Simulation summary

Within TASK on r2SCAN geometries, 1.3×10²¹ cm⁻³ O-doped SiC (polytype 4H, P63mc, Si-site dopant fraction 2.78%) (periodic array of neutral dopants, hexagonal site beside 4 C, at the undoped r2SCAN lattice, site symmetry m, no SOC) (remark: not checked against measurements; another form is close in energy, and other methods may prefer it) is found to have a share of the conduction band edge on O of 1.7 % and a spin splitting of the conduction band edge (minority minus majority) of 0.039 eV.
InAlP₂, P-4m2 phase, with 3.12% of P replaced by O (6.8 × 10^20 cm^-3) (neutral dopants arranged periodically in an ordered alloy, fixed undoped r2SCAN cell, without spin-orbit interaction) was studied in TASK on r2SCAN geometries (remark: not checked against measurements), where its share of the conduction band edge on O equals 0.7 % and its spin splitting of the conduction band edge (minority minus majority) equals 0.027 eV.